## cadmium hafnium antimonide (CdHfSb2) (R3m, #160), under an applied pressure of 1 GPa
PBEsol results
calculated direct band gap: 1.186 eV

## TiB (Pnma), -1.6% biaxial strain in the (001) plane
PET-OMAD-S (machine-learned potential) results
strain energy: 7.792 meV/atom
mean biaxial stress (tension positive): -7.663 GPa